AlIn3P2As2 (Pmm2, #25), biaxially strained by -3% in the (001) plane; HSE06@PBE; calculated band gap: 1.06 eV
BiYH2O4 (Pm, #6); GGA-PBE; calculated band gap: 2.74 eV
NaInPCl (P2/m), at 3 GPa; GGA-PBEsol (remark: doubtful); mean density of states in a window of roughly ±0.4 eV centred on E_F: 0.218 states/eV per atom
PdNi (P-3m1, #164), uniaxially strained by -1.5% along [11-20], zero transverse strain; EAM (force field); ΔE vs. the undeformed cell: 2.376 meV atom⁻¹; longitudinal stress in uniaxial tension (+) or compression (−): -3.946 GPa
Nb2LiNaO6 (R3, #146), under +3% shear between [0001] and [11-20]; GGA-PBE; average distance from each atom to its closest neighbor: 1.965 Å; shortest bond length from Nb to its first coordination sphere: 1.886 Å; largest Nb–ligand distance in the first coordination shell: 2.146 Å
TaLi3Se2Te2 (Cc, #9); GGA-PBE (remark: doubtful: it includes the strain energy of another functional's geometry); energy per atom referenced to the Cmm2 atomic arrangement: 1.208 meV atom⁻¹
Sn8S2Se3Te3 (Pmm2), -1% biaxial strain in the (010) plane; GGA-PBE; ΔE vs. the undeformed cell: 1.281 meV atom⁻¹; mean in-plane normal stress in the tension-positive convention: -0.684 GPa
tin selenide (SnSe), two-dimensional (2D) nanosheet; HSE06; ionization potential: 4.68 eV